Computed values

We ran r2SCAN on r2SCAN+rVV10 geometries on a surface O atom (bonded to Si, and to Sn of the adsorbate; level with the adsorbate-free surface's top heavy atom) beside the adsorbed product of the step O-H* + Sn(NMe2)4 → O-Sn(NMe2)3* + HNMe2 on Si(100)-(2×1):H,OH with one of each on every dimer and all OH along the same edge of the row (at a coverage of 0.85/nm²) (remark: the surface is metastable, as it has a lower form; the product may have lower forms) and found that its Bader charge of O (ground state) is -1.48 e and its Bader charge of O (with the core hole, counting its charge) is -0.89 e.